CrSeI (I4_1md, No. 109) | r2SCAN+rVV10 fit to orders, Monte Carlo | T_C from J_ij fitted to energies of spin configurations: 286 K
CuFeO3 (R-3) | r2SCAN+U | formation enthalpy: -1.10 eV per atom